DFT results

Tl4TiO4 (I-4) / DFT (r2SCAN) / magnetic moment 0.00 μB per atom
Na2S5 (Pccn), without spin polarization / hybrid DFT (HSE06) / calculated Eg 2.27 eV
Sc2Sn (P4/nmm) / derived from the RPA on formation and cohesion (on r²SCAN's orbitals) / RPA formation energy of the compound per Sn atom -1.96 eV
ZrTi2CdC2 (P63/mmc) / DFT (r2SCAN) / ΔEf -0.75 eV atom⁻¹